Simulation summary

Crystal, System, Theory, Remark, I self-force constant (same in all directions) [eV/Å²]
beta-silicon carbide, "iodine substituting for carbon, charge +3", HSE, "from a small supercell, whose images affect the defect strongly", 20.8
gallium arsenide, "iodine substituting for arsenic, charge +2", HSE, -, 4.3